DFT results

| crystal | symmetry | case | theory | remark | spin polarization P close to the Fermi level [%] |
|---|---|---|---|---|---|
| NiFe(112̄0) surface | P6̄m2, #187 | 4.9-Å-thick slab | DFT-r2SCAN | doubtful | -50.11 |